First-principles data

With GGA-PBEsol, we obtain for ZnMg₂O₃ (I4/mmm) (under uniaxial strain of -1.6% in the [001] direction) a strain-induced change in total energy of 1.922 meV/atom and an axial stress under uniaxial loading (tensile positive) of -3.807 GPa. Calculations on Ti₆N (P-31m) ((0001) in-plane biaxial strain of +1%) with PET-OMat-S (machine-learned potential) yield a strain-induced change in total energy of 2.296 meV/atom and an average in-plane stress (tensile positive) of 2.338 GPa. With GGA-PBEsol, we obtain for Tl₃TeBr (C2/m) ((100) in-plane biaxial strain of -3%) a strain-induced change in total energy of 4.499 meV/atom and an average in-plane stress (tensile positive) of -0.745 GPa. With EAM (force field), we obtain for Pt2Au3 (R-3m) (-1% biaxial strain in the (0001) plane) a strain-induced change in total energy of 2.580 meV/atom and an average in-plane stress (tensile positive) of -2.379 GPa. Calculations on delafossite CuAlO2 (R-3m) (+1.5% biaxial strain in the (10-10) plane, other dimensions held) with GGA-PBEsol yield a strain-induced change in total energy of 6.327 meV/atom and an average in-plane stress (tensile positive) of 7.436 GPa. Calculations on BaSrBi2S5 (Cm) (+3.6% shear strain between [100] and [010]) with r²SCAN yield a strain-induced change in total energy of 2.950 meV/atom and a tangential stress of 0.888 GPa. Calculations on magnesium telluride (MgTe) (F-43m) (under uniaxial strain of -1% in the [001] direction) with LDA yield a strain-induced change in total energy of 0.232 meV/atom and an axial stress under uniaxial loading (tensile positive) of -0.221 GPa. With r²SCAN, we obtain for InCa₂SbO₆ (C2/m) ((100) in-plane biaxial strain of -1.6%) a strain-induced change in total energy of 6.570 meV/atom and an average in-plane stress (tensile positive) of -5.278 GPa. Calculations on Ga₄InSb₅ (R3m) ((0001) in-plane biaxial strain of +2.4%) with r²SCAN yield a strain-induced change in total energy of 11.48 meV/atom and an average in-plane stress (tensile positive) of 2.445 GPa. Calculations on Hg₅CdS₂Se₄ (P1) ((001) in-plane biaxial strain of +1%) with GGA-PBEsol yield a strain-induced change in total energy of 1.260 meV/atom and an average in-plane stress (tensile positive) of 0.744 GPa. Calculations on Zr3S2Se4 (P-3m1) (-1% biaxial strain in the (0001) plane) with LDA yield a strain-induced change in total energy of 1.815 meV/atom and an average in-plane stress (tensile positive) of -1.167 GPa. With AM05, we obtain for RhLiRbCsBr₆ (P3m1) ((11-20) in-plane biaxial strain of +1.5%) a strain-induced change in total energy of 0.998 meV/atom and an average in-plane stress (tensile positive) of 0.314 GPa. Calculations on Ag₃Ti (P6₃/mmc) ((0001) in-plane biaxial strain of +1%) with r²SCAN (remark: doubtful) yield a strain-induced change in total energy of 2.220 meV/atom and an average in-plane stress (tensile positive) of 1.940 GPa. With GGA-PBEsol, we obtain for AlInP₂ (I-42d) ((001) in-plane biaxial strain of -3%) a strain-induced change in total energy of 14.86 meV/atom and an average in-plane stress (tensile positive) of -3.509 GPa. With r²SCAN, we obtain for anti-ReO3 cuprous nitride (under biaxial strain of +2.25% in the (001) plane, other dimensions fixed) a strain-induced change in total energy of 12.95 meV/atom and an average in-plane stress (tensile positive) of 6.368 GPa. Calculations on B1 zinc monoxide (+1% strain along [001], no Poisson relaxation) with GGA-PBEsol yield a strain-induced change in total energy of 0.630 meV/atom and an axial stress under uniaxial loading (tensile positive) of 2.422 GPa. Calculations on CaMgSeS (Amm2) (-3.6% uniaxial strain along [010]) with MACE-MPA-0 (machine-learned potential) yield a strain-induced change in total energy of 6.379 meV/atom and an axial stress under uniaxial loading (tensile positive) of -2.365 GPa. With r²SCAN, we obtain for GaInCdSe₂Te₂ (C2) (+2.4% strain along [001], no Poisson relaxation) a strain-induced change in total energy of 2.488 meV/atom and an axial stress under uniaxial loading (tensile positive) of 1.039 GPa. Calculations on Zn₂HgCdS₄ (R3m) (under uniaxial strain of -3% in the [11-20] direction) with LDA yield a strain-induced change in total energy of 4.111 meV/atom and an axial stress under uniaxial loading (tensile positive) of -2.031 GPa. Calculations on cubic trisilicon tetranitride (under uniaxial strain of +4.5% in the [111] direction) with GFN1-xTB (tight binding) yield a strain-induced change in total energy of 26.06 meV/atom and an axial stress under uniaxial loading (tensile positive) of 20.23 GPa. With LDA, we obtain for Ca₄AsSeSCl (I-4m2) (+1% strain along [100], no Poisson relaxation) a strain-induced change in total energy of 0.938 meV/atom and an axial stress under uniaxial loading (tensile positive) of 1.236 GPa. With PET-MAD-S 1.6+D3(BJ) (machine-learned potential), we obtain for GaBNP (Pmc2₁) (under uniaxial strain of -3.6% in the [100] direction) a strain-induced change in total energy of 14.34 meV/atom and an axial stress under uniaxial loading (tensile positive) of -11.14 GPa. With PET-OMAD-S (machine-learned potential), we obtain for HgZnBe₂S₄ (P-42m) ((001) in-plane biaxial strain of -0.5%) a strain-induced change in total energy of 0.259 meV/atom and an average in-plane stress (tensile positive) of -0.492 GPa. With r²SCAN, we obtain for Cu₄K₄SeS₃ (Imm2) ((010) in-plane biaxial strain of +1.2%) a strain-induced change in total energy of 2.758 meV/atom and an average in-plane stress (tensile positive) of 1.633 GPa.